When KTlAgCl4 (Cmcm) is calculated with r2SCAN+rVV10, the CIE L* is 26, the color coordinate a* is 18, the b* coordinate in CIELAB colour space is -5 and the C* is 19.